Computed values

crystal; symmetry; case; functional; result
Cu₂ZnGeTe₃Se; Cm, #8; P1 order with 50% unlike pairs; r2SCAN meta-GGA; energy relative to the Cm order with 50% unlike pairs 0.130 meV/atom
ordered WS₁.₅Se₀.₅; Cm, #8; +1.2% biaxial strain in the (100) plane; rev-vdW-DF2; mean electron mass 0.55 m_e